DFT results

monoclinic ZrO$_2$, germanium–vacancy complex (GeZr–VO), charge -1, spin 1/2, on the O site with 3 Zr at a mean 2.09 Å, about C1 symmetry, nucleus: Zr with 6 O at 2.03 to 2.19 Å, 3.5 Å from the atom with the most spin; DD-PBE0 on HSE06 geometries (remark: the isotropic part is numerically unsure by about 3 MHz; the isotropic part lacks core polarization); isotropic ⁹¹Zr hyperfine coupling a: -24.4 MHz
ordered Hf$_{0.5}$Zr$_{0.5}$O$_2$ (No. 7), zinc incorporated on the hafnium sublattice (ZnHf), polar orthorhombic phase, Hf and Zr in alternate (001) planes, charge -1, spin 1/2, about C1 symmetry, nucleus: Zr with 7 O at 2.01 to 2.28 Å, 2.28 Å from the atom with the most spin; DD-PBE0 on HSE06 geometries (remark: this charge is never the stable one; the isotropic part is numerically unsure by about 3 MHz; the isotropic part lacks core polarization); isotropic ⁹¹Zr hyperfine coupling a: 8.14 MHz